Computed values

wurtzite zinc oxide [P63mc, no. 186], In-for-Zn substitution adjacent to the O vacancy (In_Zn–V_O), in the q = +1 charge state
functional: r²SCAN
remark: such values missed their lab check, which had only other elements
initial-state Zn 2p binding-energy shift from the perfect crystal (mean over 3 atoms 2.4 Å from the defect's centre): 1.41 eV
initial-state Zn 2p binding-energy shift from the perfect crystal (one atom 3.2 Å from the defect's centre): 0.49 eV

tungsten carbide [P-6m2, no. 187], Si diffusion via vacancies, C-substitutional, in a pair with V_C, rich limits at Δμi = 0 or zero vacancy formation energy, whichever is reached first, without other compounds
functional: r²SCAN
remark: this method missed its lab check; diffusion in real samples may be far faster
activation energy of diffusion with equilibrium vacancies (W-rich): 5.65 eV
activation energy of diffusion with equilibrium vacancies (C-rich): 6.11 eV

gaseous TiH2, name: titanium dihydride
functional: ωB97X-D3(BJ)
Ti-H distance (center to ligand): 1.771 Å
H-Ti-H angle: 125 degrees

the gas-phase reaction GaCl3(CO) → GaCl3 + CO
functional: CCSD(T)//PBE0-D3(BJ)
bond dissociation enthalpy at 298 K: 27.9 kJ/mol

a-InGaZnO4 obtained at a quenching rate of 3 K ps⁻¹, O atom (bonded to 1 In and 3 Zn; 2.63 Å from the defect) at interstitial H (charge -1; as H on metal; nearest metals Zn at 1.6 Å, In at 1.8 Å, In at 3.4 Å, In at 3.4 Å and Zn at 3.4 Å)
functional: r²SCAN
remark: not checked against measurements; a learned potential made the glass; usually not the lowest form at this charge; includes a lasting rearrangement of the glass; without the cell's charged background, about 0.2 eV higher per unit of positive charge; with the core hole its sign may differ
initial-state O 1s binding-energy shift (relative to its element's mean in the defect-free film): -0.34 eV
initial-state O 1s binding-energy shift (relative to the same atom without the defect): -0.15 eV

clean (111) surface of copper, tetrakis(tert-butoxo)hafnium adsorbed on a full inhibitor layer of acetic acid (bound by AcOH → C2H3O2* + ½ H2; 6.7 per nm²), 1.48 nm² of surface per supercell
functional: transition-state theory on optB88-vdW//r2SCAN+rVV10
remark: not checked against measurements; with estimated vibrations
log10 of the rate constant of molecular desorption in s⁻¹ (150 °C): 11.1
log10 of the rate constant of molecular desorption in s⁻¹ (250 °C): 13.0

gaseous ZnCl(NiPr2), name: chloro(diisopropylamido)zinc
functional: binary-encounter-Bethe (BEB) theory on Hartree-Fock orbitals with an ωB97M-V threshold
remark: not checked against measurements
peak total electron-impact ionization cross section: 23.2 Å²
electron energy at the peak of the ionization cross section: 78 eV

reaction H2O + Sb(OH)2(OSb(OH)2) → 2 Sb(OH)3 in aqueous solution, 1 M undissociated species in pure water, implicit solvent only
functional: DLPNO-CCSD(T)/CBS//B3LYP-D4 plus ωB97M-V/SMD solvation
remark: checked against only a few measurements
Gibbs energy of reaction at 25 °C: -3.6 kJ/mol

gas-phase reaction SiCl3(NHEt) → SiCl3 + NHEt
functional: a collision-limit estimate on PBE0-D3(BJ)
remark: not checked against measurements
log10 of an upper bound on the high-pressure rate constant in s⁻¹ (200 °C): -26.4
log10 of an upper bound on the high-pressure rate constant in s⁻¹ (300 °C): -18.5
log10 of an upper bound on the high-pressure rate constant in s⁻¹ (400 °C): -12.8

3C-SiC [F-43m], Co on C's site
functional: DD-RSH-CAM
remark: a lower state may be missing; this method missed its lab check on levels
zero phonon line (hole capture at charge +1): 1.54 eV
relaxation energy (hole capture at charge +1): 0.47 eV
mean phonon energy (hole capture at charge +1): 73 meV
lower bound on the Huang Rhys factor (hole capture at charge +1): 6.5
classical barrier to nonradiative capture (hole capture at charge +1): 0.60 eV
emission peak if radiative (hole capture at charge +1): 1.07 eV

m-hafnia, Ni-for-Hf substitution (Ni_Hf), charge -1, spin 1/2, about C1 symmetry, nucleus: Ni with 6 O at 1.86 to 2.22 Å, part of the defect and with the most spin
functional: r2SCAN on HSE06 geometries
remark: transition-metal guests' couplings missed their lab check; the ground state is unsure; the orbital term is left out, and may be large
axial ⁶¹Ni hyperfine coupling b (A∥ = a + 2b): -61.6 MHz

a free-standing (100) film of 6 cation layers cut from polar orthorhombic (Pca21) Hf0.5Zr0.5O2, polar axis c, Hf and Zr in alternate planes, with 3 H2O taken up on each face per 26 Å² cell
functional: r2SCAN+rVV10
remark: not checked against measurements
energy relative to the bulk monoclinic (P21/c) phase and free H2O at 0 K: -102.8 meV per cation
energy of the crystal that it was cut from relative to the bulk monoclinic (P21/c) phase: 38.7 meV per cation

nitrogen substituting for oxygen in amorphous indium gallium zinc oxide (In:Ga:Zn = 3:1:1), O site originally coordinated by Ga (2.00 Å) and three In (2.19, 2.32 and 2.34 Å)
functional: DD-PBE0
remark: a learned potential made the glass; not checked against measurements, and a related check on crystals missed; one site in one model
transition level below conduction band (+1/-1): 1.12 eV
transition level above valence band (+1/-1): 2.05 eV

gas-phase dissociation Me2NNH2 → (CH3)2NNH + H, parent molecule: 1,1-dimethylhydrazine
functional: ωB97M-V//ωB97X-D3(BJ)
remark: not checked against measurements
bond dissociation energy at 0 K: 3.36 eV

rutile cell of 8 TiO2 formula units with 1 Ti replaced with Mg and 1 O atom removed, (110) film, biaxial strain η = 0%, minimum-energy configuration among those sampled, Cm space group, ideal rutile coordinates with a ≤ b, single domain, strain-clamped, at 0 K
functional: r2SCAN+rVV10 with PBEsol's Born charges and ε∞
remark: this method missed its lab check; for one orientation of the dopants; the cell is polar, so this may be a frozen ferroelectric's response; undoped rutile TiO2 comes out much too soft
mean static permittivity: 78.9
static permittivity normal to the film: 69.2
static permittivity along a: 69.2
static permittivity along b: 69.2
static permittivity along c: 98.3

wurtzite BeO [P63mc], vacancy of Be next to a vacancy of O, charge -2, atom: O with 3 Be at 1.54 to 1.55 Å, 1.8 Å from the defect
functional: r2SCAN ΔSCF
remark: such values missed their lab check
core-level O 1s binding-energy shift (relative to the perfect crystal): -2.77 eV
initial-state part of the O 1s shift (relative to the perfect crystal): -2.82 eV
final-state (screening) part of the O 1s shift (relative to the perfect crystal): 0.05 eV

amorphous TiO2 with 4.1 OH per nm², reaction O-H* + Ti(NMe2)4 → O-Ti(NMe2)3* + HNMe2 (Ti(NMe2)4 = tetrakis(dimethylamido)titanium) at a full inhibitor layer of butanethiol (bound by BuSH + OH* → C4H9S* + H2O; 2.7 per nm²), 1.46 nm² cell
functional: rev-vdW-DF2//r2SCAN+rVV10
remark: not checked against measurements; a lower path may exist; a surface atom is drawn up, over an unknown barrier; from a constrained structure, not a true saddle; one patch of a glass that a learned potential made; the top may be a constrained point on the way into the layer
transition-state energy (relative to the separated reactants): -0.48 eV

gas-phase ion-pair formation e⁻ + Al(iBu)3 → Al(iBu)2⁻ + iBu⁺ (rearranged) + e⁻
functional: B2GP-PLYP-D3(BJ)//ωB97X-D3(BJ)
remark: not checked against measurements
thermochemical threshold energy at 0 K: 8.81 eV

α-cristobalite SiO2(101) with 4.9 Q3 silanols (single Si-OH) per nm², reaction O-SiH3* + N2O → O-SiH2(OH)* + N2 (oxidant's insertion; following O-H* + SiH3(NiPr2) → O-SiH3* + HNiPr2; the grafted Si is bonded to one O of the surface), slab model with a 1.63 nm² lateral cell
functional: ωB97M-V//r2SCAN+rVV10
remark: not checked against measurements
activation barrier (from the adsorbed state): 2.13 eV
transition-state energy (relative to the separated reactants): 1.84 eV
reverse barrier (from the adsorbed products): 6.66 eV
overall barrier (largest rise from any state to a later one, desorption included): 2.13 eV

the gas-phase insertion B(CH3)3 + SiH2 → CH3B(CH3)SiH2CH3
functional: PW6B95-D3(BJ)//ωB97X-D3(BJ)
reaction enthalpy at 298 K: -198.1 kJ/mol

oxidation of the Ge–Si bond in the SiGe cluster model GeH(OH)2-SiH3 by H2O2 in aqueous solution, stepwise oxidative pathway, 1 M etchant, 3 added explicit waters
functional: PBE0-D3(BJ)/SMD//B3LYP-D4
remark: this method missed its lab check; the change with temperature is unreliable; ωB97M-V's barriers for Ge and SiGe are far above those from measured etch rates
log10 of the Eyring rate per bond in s⁻¹ (80 °C, 1 mol/L of etchant): -1.3

H_i near the SiO2/4H-SiC interface, polar (0001) and (000-1) faces, 1.0 Å into the 4H-SiC from interface 1, the Si face, (0001), of 4H-SiC against SiO2, bonded to 1 C + 1 Si at charge +1, bonded to 3 Si at charge -1, Fermi level at the VBM of 4H-SiC, against H2 molecules
functional: HSE06
remark: one site in one model; not checked against measurements
formation energy (charge +1): 0.33 eV
formation energy (charge 0): 2.83 eV

bare GaN(11-20), reaction GaCl3(g) → GaCl2* + Cl* (dissociative adsorption; GaCl2 goes to the Ga atom and Cl to the N atom) at two bonded surface atoms (bare Ga and bare N), slab model with a 1.14 nm² lateral cell
functional: r2SCAN+rVV10
remark: not checked against measurements
adsorption energy before reaction (negative if bound): -3.21 eV
reaction energy (from the separated reactants to the product, at the best site found): -1.33 eV

bulk AlF3 [R-3c], etch reaction AlF3(s) + H(Me2amd)(g) → AlF2(Me2amd)(g) + HF(g) (Me2amd = N,N'-dimethylacetamidinate)
functional: ωB97M-V//r2SCAN+rVV10
remark: only r2SCAN+rVV10 has a lab check's verdict
overall reaction energy per atom removed: 2.86 eV